Computed values

iron(III) selenide [Cmc2_1]; r2SCAN meta-GGA; average volume per atom 24.5 Å^3/atom